First-principles data

* a-In–Ga–Zn–O with cation ratio In:Ga:Zn = 1:1:4, Zn atom (bonded to 5 O; 3.71 Å from the defect) at an O vacancy holding one H (charge -1; as H on metal; the missing O was bonded to 2 Ga and 1 Zn; nearest metals Ga at 1.8 Å, Zn at 1.9 Å, Ga at 2.7 Å, Ga at 3.1 Å and Ga at 3.4 Å): DFT (r2SCAN) (remark: such values missed their lab check; a learned potential made the glass; it may ionize in a larger cell; metals trap two of the electrons, and in HSE06 such forms are almost never as stable as charge +1; the sign means little, as η is near 1) ⁶⁷Zn NMR quadrupolar coupling parameter C_Q -28.3 MHz, asymmetry parameter η of the electric field gradient tensor 0.90
* single gas-phase pair of neutral Ni and Ag atoms, lowest-energy electronic solution found, interaction potential in units of the bare nucleus–nucleus Coulomb energy: scalar-relativistic r2SCAN (remark: not checked against measurements) Coulomb screening function at an internuclear distance of 2.2 Å -0.000188
* bixbyite yttria, Al-on-Y substitution, most favourable atomic arrangement for each defect charge: DFT (r2SCAN) (remark: not checked against measurements) lowest principal value of the force dipole tensor at defect charge q = 0 (positive when it dilates the crystal) -13.9 eV, P_2 (q = 0), elastic dipole tensor eigenvalue with P_1 ≤ P_2 ≤ P_3 (positive for expansion) -13.7 eV, largest principal value of the elastic dipole tensor in charge state 0 (positive for lattice expansion) -9.1 eV
* gaseous TeO2, name: tellurium dioxide: B2GP-PLYP-D3(BJ)//ωB97X-D3(BJ) EA (adiabatic) 2.11 eV
* clean TiN(100), ordered monolayer of the carboxylic acid C7H6O2 (R-COOH → RCOO* + ½ H2, R = phenyl), molecules packed at 3.74 per nm², 1 to a cell: r2SCAN+rVV10 on rev-vdW-DF2 geometries (remark: not checked against measurements) average reaction energy per adsorbate (uncoated surface and gas as reference, negative = favourable) -2.84 eV, work function of the bare surface 2.80 eV
* Gd,Ga-codoped t-Hf0.5Zr0.5O2 (P42/nmc) with 6.25% Gd and 6.25% Ga on the cation sublattice and 3.12% of O sites vacant for charge compensation, cell and ions relaxed to zero stress, single Hf14Zr14Gd2Ga2O62 SQS cell: DFT (PBEsol) (remark: not checked against measurements) one third of the trace of the optical dielectric tensor 5.24
* rock-salt MgO with 3 Be for Mg in 16 formula units, lowest arrangement found, stress-free, space group Cm, pseudocubic axes a ≤ b ≤ c, single domain at 0 K and fixed strain: r2SCAN+rVV10 with PBEsol's Born charges and ε∞ (remark: this method missed its lab check; r2SCAN+rVV10 misses the rise in permittivity seen in real (Be,Mg)O films) average static permittivity ⟨ε_s⟩ 9.13, static dielectric constant along a 9.14, static dielectric constant along b 9.12, static dielectric tensor component ε_cc 9.12
* F-doped In2O3 (Ia-3, 9.5×10²⁰ cm⁻³, 2.08% of O sites substituted), periodically repeated neutral dopants, lattice constants fixed at the undoped r2SCAN values, no SOC: DFT (r2SCAN) (remark: the same calculation in HSE06 missed its lab check) Fermi energy measured from the top of the valence band 2.798 eV, blue shift of the absorption edge 1.165 eV, conduction-electron optical mass m_opt 0.391 mₑ, unscreened plasma energy ħω_p 1.83 eV
* a-In–Ga–Zn–O with cation ratio In:Ga:Zn = 1:3:2, O atom (bonded to 1 Ga and 2 Zn; 3.09 Å from the defect) at an O vacancy (charge 0; the missing O was bonded to 1 In, 1 Ga and 1 Zn; nearest metals Zn at 1.7 Å, In at 2.0 Å, Ga at 2.6 Å, Zn at 3.2 Å and Ga at 3.6 Å): DFT (r2SCAN) (remark: not checked against measurements; a learned potential made the glass; with the core hole its sign may differ) O 1s binding energy shift without final-state effects, relative to the O average in the defect-free film -0.42 eV, initial-state ΔBE(O 1s) vs. the same atom without the defect -0.22 eV
* amorphous In-Ga mixed oxide with a molar In-to-Ga ratio of 3:1, O atom (neighbours Ga at 1.90 Å (which has 4 O), In at 2.13 Å (6 O), In at 2.13 Å (5 O), In at 2.49 Å (6 O)), quenched, defect-free, sample ID 2, 1 eV broadening applied, energy calibrant: measured ZnO peak: r2SCAN with a full core hole (remark: such values missed their lab check; a learned potential made the glass) O K-edge absorption onset at a cross section of 0.25 Mb 532.25 eV, center of mass of the O K-edge XAS spectrum between 528 and 548 eV 538.11 eV, E_peak (O K-edge XAS, peak 1 of 2) 534.9 eV, E_peak (O K-edge XAS, 2nd of 2 peaks) 537.6 eV
* dipolar dissociation (DD) channel e⁻ + SnF3Cl → Cl⁻ + [SnF3]⁺ + e⁻ (gas phase): B2GP-PLYP-D3(BJ)//ωB97X-D3(BJ) (remark: not checked against measurements) thermochemical threshold at 0 K 10.16 eV
* anation of [Ga(H2O)6]³⁺ by C3H6NO2⁻ in aqueous medium to yield [Ga(C3H7NO2)(OH)(H2O)4]²⁺ and H2O, ligand, in any protonation state: β-alaninate: PBE0-D3(BJ)/SMD//B3LYP-D4 with no outer waters (remark: the same calculation in ωB97M-V/SMD missed its lab check; the method's mean absolute error on like measurements is 8.8 log units) log stability constant (log₁₀ K) at 25 °C 23.8
* (3-aminopropyl)triethoxysilane adsorbed on amorphous SiO2 with 4.1 Si-CH3 per nm², undissociated, 0.69 molecules/nm²: r2SCAN+rVV10 (remark: one small patch, and a learned potential made the glass) shortest N-H···O hydrogen bond length, from adsorbate H to acceptor O 2.21 angstrom
* bare Ru(0001) surface, ordered monolayer of the thiol C8H18S (R-SH → RS* + ½ H2, R = octyl), molecules packed at 5.29 per nm², 1 to a cell: rev-vdW-DF2 (remark: this kind of calculation missed its lab check; such tilts were far too large) θ_tilt of the chains (vs surface normal) 30 degrees
* clean W(110) surface, C atom (bonded to 3 H and Si; one of 2 alike) of intact adsorbed SiMe2(NMe2)2, 0.88 nm⁻² coverage: PBEsol ΔSCF on r2SCAN+rVV10 geometries (remark: its lab check passed, but had no case like this; at best metastable, as a reacted form is lower) C 1s XPS peak position on a Fermi-referenced binding-energy scale calibrated with one measured line 284.61 eV
* wurtzite Ga0.67Sc0.33N(0001) film sandwiched between N-terminated TaN(111) electrodes under short-circuit conditions, 8 cation layers, ordered alloy whose minority cations form zigzag chains, rocksalt TaN pseudomorphic to the film, single ferroelectric domain, abrupt junctions: PBEsol on r2SCAN+rVV10 geometries (remark: the same calculation in HSE06 missed its lab check; the electrode is strained by up to 6.5%; an electrode reconstructed) E_C − E_F at the interface that the polarisation points away from 1.33 eV, electron injection barrier at the electrode to which the polarization points 1.01 eV, E_F − E_V at the interface that the polarisation points away from 1.69 eV, hole Schottky barrier height with polarization pointing toward the interface 2.01 eV
* α-gallium(III) oxide, P-on-O substitution, defect charge of -1: DFT (PBEsol) shortest P–Ga distance around P (×2) 2.15 angstrom, P–Ga bond-stretching stiffness for each of the 2 Ga atoms closest to P 15.4 eV/Å², P–Ga distance (3rd to 4th nearest Ga atoms) 2.22 angstrom, P–Ga stretching force constant for the 3rd to 4th nearest Ga atoms 11.8 eV/Å²
* amorphous Si3N4 with surface densities of 4.3 NH2 and 4.3 NH per nm², reaction [C2H3O2]* + Hf(NEtMe)4 → NEtMe* + [C2H3O2]Hf(NEtMe)3 (Hf(NEtMe)4 = tetrakis(ethylmethylamido)hafnium) at a full inhibitor layer of acetic acid (bound by AcOH + NH2* → C2H3O2* + NH3; 4.3 per nm²), cell footprint 1.16 nm², gas pressure set to 10 Pa: transition-state theory on rev-vdW-DF2//r2SCAN+rVV10 (remark: not checked against measurements; crowded by its periodic images; from a constrained structure, not a true saddle; its edge-sharing tetrahedra may be unusually reactive; one patch of a glass that a learned potential made; the slab has a lower form; with estimated vibrations) log10 of the site-normalized net reaction rate in s⁻¹ at 150 °C, with competing channels neglected -31.7, log10 of the site-normalized net reaction rate in s⁻¹ at 250 °C, with competing channels neglected -27.0, log10 of the site-normalized net reaction rate in s⁻¹ at 350 °C, with competing channels neglected -23.7
* clean Si(001)-(2×1) surface, band of the antisymmetric Si-H stretch of SiH2 bonded to Si (one mode per cell) at the reacting site after the step Si2H6(g) → Si2H5* + H* (at the two atoms of one dimer (bare Si and bare Si)), in-plane cell area of 2.4 nm²: DFT (PBEsol) (remark: the product may have lower forms) harmonic frequency 2134 cm⁻¹
* Si0.5Ge0.5(100)-(2×1) with one H per dimer atom, after substituting Cl for 4.9 H per nm², surface area of 1.23 nm² per cell: r2SCAN+rVV10 (remark: from a provisional projection; one random arrangement of the alloy) mean ICOHP of the intact back bonds to Ge, Si before the modification (surface Ge bonded to 1 Cl of the added atoms) -5.13 eV, mean ICOHP of the intact back bonds to Ge, Si after the modification (surface Ge bonded to 1 Cl of the added atoms) -5.05 eV
* NH3 on unpassivated RuO2(110), undissociated, 0.85 molecules/nm²: r2SCAN+rVV10 (remark: this method missed its lab check; the slab's magnetism is unchecked; the slab's magnetism is probably much exaggerated) binding energy to the surface (negative if bound) -1.95 eV
* a single Al adatom on bare NiSi(010), in the setting Pnma, whose b is the shortest axis: transition-state theory on RPBE with r2SCAN+rVV10's prefactor (remark: the same calculation in r2SCAN+rVV10 missed its lab check on barriers; probably depends on the cell's size; the thin slab distorts; the surface is metastable, as it has a lower form) hopping rate per path in the second easiest direction at 25 °C 3.5e-09 s⁻¹, hopping rate per path in the second easiest direction at 100 °C 6.9e-05 s⁻¹, hopping rate per path in the second easiest direction at 250 °C 5.5 s⁻¹, hopping rate per path in the second easiest direction at 400 °C 2900 s⁻¹
* bare Cu(111), reaction [C5H7O2]* + AlMe2(OiPr) → Me* + [C5H7O2]AlMe(OiPr)* (AlMe2(OiPr) = isopropoxodimethylaluminium) at a full inhibitor layer of acetylacetone (enol) (bound by Hacac → C5H7O2* + ½ H2; 2.7 per nm²), 1.48 nm² cell: optB88-vdW//r2SCAN+rVV10 (remark: not checked against measurements; a product has no bond to the surface, and might desorb) final-state energy with products adsorbed, relative to reactants at infinite separation -2.41 eV
* GaF3(01-12) with a single extra GaF3 formula unit, reaction Ga* + 3 F* → GaF3(g) at the added Ga atom (originally bonded to 6 F), surface area of 2.01 nm² per cell: rev-vdW-DF2//r2SCAN+rVV10 (remark: not checked against measurements) E_des of the etch product 2.16 eV